{"compound": "clean tungsten (110) surface", "system": "reaction SiH2* → SiH* + H* (further dissociation; following SiH4 → SiH3* + H* and then SiH3* → SiH2* + H*; the grafted Si is bonded to four W of the surface), surface supercell of 1.13 nm²", "method": "r2SCAN+rVV10", "Si-H distance at the transition state (a bond that the reaction breaks) [Å]": 1.93, "lower bound on the transition state's imaginary frequency [cm-1]": 452}
{"compound": "a shorted capacitor of wurtzite Al0.67Sc0.33N (0001) between Pt(111) electrodes", "system": "8 cation planes thick, ordered alloy with zigzag chains of the rarer cation, at +1% biaxial strain, fcc Pt strained to fit the film, abrupt single-domain model", "method": "spin-polarized r2SCAN+rVV10 on geometries relaxed without spin", "remark": "the same calculation in r2SCAN+rVV10 missed its lab check; includes any change in the interface's bonding", "change in the electron barrier on polarization switching (pointing away from the electrode minus toward it) [eV]": -0.20}
{"compound": "otherwise H-covered Si(110)", "system": "reaction Ga(CH3)2* + H* → GaCH3* + CH4(g) (elimination from an adsorbed fragment; the group's CH3 leaves with the other site's H, and its Ga atom bonds to that site) at two bonded surface atoms (Si-Ga(CH3)2 and Si-H), 1.25 nm² cell", "method": "r2SCAN+rVV10", "change in the cell's outward dipole (at the transition state, from the surface before the step) [e Å]": 0.28, "Hirshfeld charge of the reacting Si atom (at the transition state) [e]": -0.05, "Hirshfeld charge of the reacting H atom (at the transition state) [e]": 0.00, "Hirshfeld charge of the reacting Ga atom (at the transition state) [e]": 0.34, "Hirshfeld charge of the reacting C atom (at the transition state) [e]": -0.18, "change in the cell's outward dipole (after the step, with any gaseous product gone, from the surface before the step) [e Å]": 0.19}
{"compound": "wurtzite AlN", "space_group": "P63mc", "system": "Pt on Al's site, charge 0, spin 3/2, about C3v symmetry, nucleus: N with 3 Al at 1.87 Å and 1 Pt at 2.10 Å, 2.1 Å from the atom with the most spin", "method": "r2SCAN on HSE06 geometries", "remark": "in a test radical the isotropic part was over 25% off the all-electron value", "isotropic ¹⁴N hyperfine coupling a [MHz]": 9.33, "axial ¹⁴N hyperfine coupling b (A∥ = a + 2b) [MHz]": 2.93}
{"compound": "single P adatom on monolayer MoSe2", "method": "r2SCAN+rVV10", "distance to the nearest Se atom (at the easiest hop's saddle) [Å]": 2.33, "height above the clean surface's outermost atom (at the easiest hop's saddle) [Å]": 1.77, "Bader charge (at the easiest hop's saddle) [e]": 0.06, "magnitude of its Hirshfeld spin moment (at the easiest hop's saddle) [μB]": 0.28}
{"compound": "gaseous NbO2(OH)", "system": "name: hydroxodioxoniobium", "method": "G0W0@ωB97X-D3(BJ)//ωB97X-D3(BJ)", "remark": "not checked against measurements", "binding energy of occupied level 1 (counted from the highest, with levels of like energy grouped) [eV]": 10.7, "binding energy of occupied level 2 (counted from the highest, with levels of like energy grouped) [eV]": 11.3, "binding energy of occupied level 3 (counted from the highest, with levels of like energy grouped) [eV]": 11.6, "binding energy of occupied level 4 (counted from the highest, with levels of like energy grouped) [eV]": 12.2, "binding energy of occupied level 5 (counted from the highest, with levels of like energy grouped) [eV]": 12.9, "binding energy of occupied level 6 (counted from the highest, with levels of like energy grouped) [eV]": 13.3}
{"compound": "amorphous Si3N4 with one added Pt atom", "system": "in charge state +2, E_F = (E_VBM + E_CBM)/2, averaged over the most favourable site per cell", "method": "r2SCAN+rVV10 on r2SCAN geometries", "remark": "not checked against measurements; a learned potential made the glass; the guest binds to a flaw of the glass in some cells", "solution energy (against bulk Pt) [eV]": 3.46, "solution energy (against a free Pt atom) [eV]": -2.65}
{"compound": "amorphous oxide of In and Ga in the atomic ratio 2:1", "system": "O atom (bonded to 3 In and 1 Ga; 3.32 Å from the defect) at interstitial H (charge -1; as H on metal; nearest metals Ga at 1.8 Å, In at 1.9 Å, Ga at 2.5 Å, Ga at 2.9 Å and Ga at 3.1 Å)", "method": "LAK on r2SCAN geometries", "remark": "such values missed their lab check; a learned potential made the glass; usually not the lowest form at this charge", "quadrupole coupling C_Q of ¹⁷O [MHz]": 3.51}